DFT results

## amorphous SiO2 with a surface OH density of 4.1 nm⁻², Sb atom (in C2H6NSb; bonded to N, and to 2 O of the surface) of the adsorbed product of the step O-H* + O-Sb(NMe2)2* → (O)2Sb(NMe2)* + HNMe2 (earlier: Sb(NMe2)3 binds at O-H and loses NMe2 as HNMe2), adsorption density 0.69 nm⁻²
PBEsol ΔSCF on r2SCAN+rVV10 geometries results
remark: its lab check passed, but had no case like this; one small patch, and a learned potential made the glass; the surface is metastable, as it has a lower form; its calibration, in a metal, may not carry over; the product may have lower forms; less sure, as electrons probably drifted into a level that the hole pulls down
E_B(Sb 3d5/2) (adsorbate-free surface E_vac = 0, calibrated to one experimental line): 535.88 eV

## amorphous In-Ga-Zn oxide (In:Ga:Zn = 2:1:1), O atom (bonded to 2 In and 1 Ga; 3.85 Å from the defect) at an O vacancy holding one H (charge -1; as H on metal; the missing O was bonded to 1 Ga and 2 Zn; nearest metals Zn at 1.6 Å, Ga at 1.6 Å, Zn at 2.6 Å, Zn at 2.7 Å and Zn at 3.4 Å)
HSE06 on r2SCAN geometries results
remark: such values missed their lab check; a learned potential made the glass; it may ionize in a larger cell; metals trap two of the electrons, and in HSE06 such forms are almost never as stable as charge +1
¹⁷O NMR quadrupolar coupling parameter C_Q: 5.19 MHz

## the reaction Ir(MeCp)(cod)* → Ir(cyclo[CCH2CH2CHCHCH2CH2CH])(MeCp)* + H* on Ir(211) precovered with 5.5 H per nm², 1.82 nm² cell, cod: 1,5-cyclooctadiene
RPBE//rev-vdW-DF2 results
remark: an adsorbate's ring lies on the surface, and has nearly left its metal; the barrier may be far too high, as the path may not begin at the reactant's lowest pose; the reactant is unbound in this method, so this means little
forward barrier E_a,fwd, referenced to the adsorbed reactant: 0.97 eV

## GaN (gallium nitride), substitutional Cd impurity at the Ga site adjacent to a substitutional P impurity at the N site, charge 0, spin 1/2, about Cs symmetry, nucleus: N with 4 Ga at 1.94 to 1.96 Å, 3.17 Å from the atom with the most spin, mean of 2 alike
DD-PBE0 on HSE06 geometries results
¹⁴N isotropic hyperfine coupling constant: 5.93 MHz
nitrogen-14 anisotropic hyperfine parameter (A∥ − a)/2: 2.54 MHz
¹⁴N quadrupole coupling constant e²qQ/h: 0.40 MHz
local spin population from Voronoi analysis: 0.049 electrons